DFT results

rhombohedral Y2InGaO6 (R3), at 4 GPa | WC | electron band mass 0.34 m0
rhombohedral AsFeNi2O6 (R3) | GGA-PBE | magnetic moment 0.50 μB per atom
orthorhombic titanium trialuminide (Cmmm) | r²SCAN (remark: without LO-TO splitting) | highest-frequency Γ mode without LO–TO splitting 371 cm⁻¹
monoclinic CuVTiO4 (C2/m) | PBE+U | computed band gap on the k-point mesh, which may exceed the true gap (0 if below 0.1 eV) 0.40 eV